Ta2CoB2 in P4/mbm; r²SCAN; bulk modulus B0: 278 GPa